According to PBEsol, AlIr₂Sr₂Si in P4mm, no. 99 has a near-Fermi-level density of states (DOS, window half-width ≈ 0.4 eV) of 0.482 states/eV per atom and a max. Γ phonon freq. (computed cell) of 378.0 cm⁻¹.
At the r2SCAN+D3(BJ) level, PtSnS₂Se₂ in P-3m1, no. 164 (-1% biaxial strain in the (0001) plane) (remark: without LO-TO splitting) shows an ω_max(Γ) of 352 cm⁻¹.
According to SCAN, AuBe₂ in Fd-3m, no. 227 has a V/N of 10.8 Å³ per atom.
According to OFR2, Hf2Mn3Fe in R-3m (+2% uniaxial strain along [0001]) has a total magnetic moment per atom of 0.58 μB/atom.
At the r2SCAN level, Nb5Ni in P4/mmm shows a near-Fermi-level density of states (DOS, window half-width ≈ 0.2 eV) of 1.132 states/eV per atom.
According to rSCAN, SnCuLiMgSe₄ in I-4, no. 82 (remark: doubtful: it includes the strain energy of another functional's geometry) has a ΔHf of -0.85 eV per atom.
According to LDA, Ge₃C in R3m, no. 160 has a lowest zone-center optical phonon frequency (negative if imaginary) of 78.66 cm⁻¹.
At the r2SCAN+D3(BJ) level, Pd₂CaRaO₆ in P3m1, no. 156 (remark: without LO-TO splitting) shows an ω_max(Γ) of 636 cm⁻¹.
According to MS-B86bl, chalcopyrite SnZnN₂ (at 2.5 GPa) (remark: doubtful: the gap is so narrow that the bands may be crossed or inverted) has a calculated minimum vertical band gap of 0.018 eV.
According to r2SCAN, K2NiF4-type ZnRb₂F₄ has a calculated minimum vertical band gap of 6.413 eV.
According to PBEsol, AgAuCa₂ in P4/mmm, no. 123 has a ΔHf of -0.52 eV per atom.
According to LDA, SrCaSi in F-43m has a calculated band gap Eg of 0.31 eV.
According to PBEsol, ScPt2Pb in Fm-3m (on the lattice of ScCo2Pb) (remark: without LO-TO splitting) has an ω_max(Γ) of 275 cm⁻¹.
At the r2SCAN level, Hf₃TiB₄ in Pmm2, no. 25 shows a ΔHf of -0.79 eV per atom.
At the EAM (force field) level, PdAuZrMg in F-43m, no. 216 shows a polycrystalline shear modulus in the Voigt-Reuss-Hill approximation of 28.49 GPa, a Hill Young's modulus EH of 79.63 GPa, a C11 of 139.7 GPa, a C12 of 124.5 GPa, a C44 of 63.12 GPa and a Poisson's ratio (Voigt–Reuss–Hill average) of 0.398.
At the PBEsol level, SnMgPb₂Te₄ in R3m, no. 160 (-2% biaxial strain in the (11-20) plane) shows a V/N of 30.3 Å³ per atom.
According to PBEsol, Al₅NiHf in P4/mmm, no. 123 (remark: without LO-TO splitting) has an ω_max(Γ) of 375 cm⁻¹.
According to PET-MAD-S 1.6+D3(BJ) (machine-learned potential), I₃F in Cmc2₁, no. 36 has a V/N of 36.2 Å³ per atom.
At the PBEsol level, NbTa3 in P42/mmc shows a bulk modulus K of 198 GPa.
At the r2SCAN level, Ni₈V₃Nb in Immm, no. 71 shows a ΔHf of -0.19 eV per atom.
According to PBEsol, In2GaAlAs4 in Pm (remark: doubtful: the gap is so narrow that the bands may be crossed or inverted) has a calculated band gap Eg of 0.07 eV.
According to r2SCAN+rVV10, MnCaSe₂O₈ in C2/m, no. 12 has a largest atomic spin magnetic moment of 4.331 μ_B.
According to PET-MAD-S 1.6 (machine-learned potential), Zn₂Ca₂AsS₂Cl in Imm2, no. 44 has a lowest zone-center optical phonon frequency (negative if imaginary) of -144.7 cm⁻¹.
According to HSE12, V₅ZrC₆ in P4/mmm, no. 123 (on the lattice of ZrTi5C6) has a calculated band gap Eg of 0.00 eV.